DFT results

crystal & symmetry & method & result \\
\hline
AlBa2SbTe5 & No. 36 & r2SCAN+rVV10 & VB1–VB2 splitting 0.32 eV \\
Rh3BaSi6 & No. 63 & r2SCAN & EFG V_zz (Ba) 8.15 ×10²¹ V/m²; electric field gradient asymmetry η at the barium nucleus 0.09; magnitude of the Ba quadrupole coupling constant 46.5 MHz; max. NQR freq. (Ba) 23.3 MHz \\
PuLi2Cs3Br8 & No. 164 & r2SCAN+U & first-neighbor distance r(Li–Br) 2.34 Å; first-neighbor distance r(Pu–Br) 2.86 Å; first-neighbor distance r(Cs–Br) 3.38 Å \\
CuLa2Ge & No. 11 & r2SCAN & elastic stiffness constant C11 83.9 GPa; elastic stiffness constant C12 31.6 GPa; elastic stiffness constant C13 42.6 GPa; elastic stiffness constant C22 99.9 GPa; elastic stiffness constant C23 40.8 GPa; elastic stiffness constant C33 75.4 GPa \\
C8H12BiCu2I5N4 & No. 2 & HSE06 & theoretical min. direct gap 3.19 eV; theoretical electronic band gap E_g with SOC included 2.14 eV; theoretical minimum vertical band gap in the presence of SOC 2.17 eV \\
C18H20O2 & No. 2 & r2SCAN+rVV10 & V/N 8 Å^3/atom \\
LaMg5Sn2 & Immm & r2SCAN & Sn 5p electron count per atom (filled states) 4.1; centroid of the occupied Sn 5p PDOS (E_F = 0) -2.79 eV \\
In6PtGe2O9 & No. 225 & r2SCAN shifted to the HSE06 gap & refractive index in the long-wavelength limit 2.47; ε_∞ 6.12; refractive index n (λ = 589 nm) 2.71; absorption threshold for vertical transitions at α = 1 μm⁻¹ 2.65 eV; theoretical onset energy in excess of the band gap E_g 0.10 eV; absorption threshold for vertical transitions at α = 10 μm⁻¹ 2.95 eV \\
Co3Cr3B4 & No. 38 & r2SCAN & ⟨q_Bader⟩(Cr) 0.98 e; ⟨q_Bader⟩(Co) -0.05 e; ⟨q_Bader⟩(B) -0.70 e \\
Ga3Pd2Sc3 & No. 189 & r2SCAN & V/N 18 Å^3/atom \\
GaAuTe2 & No. 1 & HSE06 & theoretical band-gap energy 0.9 eV \\
Er2Mg & I4/mmm & r2SCAN & V/N 28 Å^3/atom \\
RhNbTa6 & No. 38 & r2SCAN & orbital-resolved DOS at E_F for Ta 5d (eV⁻¹ per Ta atom) 0.65; orbital-resolved DOS at E_F for Nb 4d (eV⁻¹ per Nb atom) 0.59; orbital-resolved DOS at E_F for Rh 4d (eV⁻¹ per Rh atom) 0.25 \\
Hf3SiC & No. 63 & r2SCAN & E_f -0.9 eV per atom \\
MoTaCsO6 & No. 74 & r2SCAN & VB1–VB2 splitting 0.00 eV \\
CrTlBr3 & No. 221 & HSE06 & theoretical band-gap energy 0.0 eV \\
SnPuInCl6 & No. 102 & r2SCAN+U & first-neighbor distance r(Pu–Cl) 2.74 Å; first-neighbor distance r(Sn–Cl) 2.85 Å; first-neighbor distance r(In–Cl) 3.09 Å \\
Pt2ZrScSr & No. 119 & r2SCAN & average volume of strontium atoms by Bader partitioning 19.8 Å³; average volume of scandium atoms by Bader partitioning 12.1 Å³; average volume of zirconium atoms by Bader partitioning 16.9 Å³; average volume of platinum atoms by Bader partitioning 34.5 Å³ \\
Ba2Pt3Zn6 & P-62m & r2SCAN & absorptive part of the interband relative permittivity at 3 eV 11; absorptive part of the interband relative permittivity at 5 eV 4.5 \\
ReCaBaN3 & No. 194 & r2SCAN & Ba 5p electron count per atom (filled states) 6.0; centroid of the occupied Ba 5p PDOS (E_VBM = 0) -12.10 eV; Re 5d electron count per atom (filled states) 4.7; centroid of the occupied Re 5d PDOS (E_VBM = 0) -3.02 eV; N 2p electron count per atom (filled states) 4.3; centroid of the occupied N 2p PDOS (E_VBM = 0) -2.21 eV \\
ZnHgBa2O2Se2 & No. 156 & r2SCAN & E_g (r2SCAN, no SOC) 1.37 eV \\
GaMn2N & No. 194 & r2SCAN & E_f -0.4 eV per atom \\
AmLuRa2O6 & No. 225 & HSE06 & theoretical min. direct gap 3.06 eV \\
Bi4In3Mg4 & No. 71 & r2SCAN+rVV10 & In 5s electron count per atom (filled states) 1.7; centroid of the occupied In 5s PDOS (E_F = 0) -4.77 eV; In 5p electron count per atom (filled states) 1.8; Bi 6s electron count per atom (filled states) 1.8; centroid of the occupied Bi 6s PDOS (E_F = 0) -11.32 eV; Bi 6p electron count per atom (filled states) 4.0 \\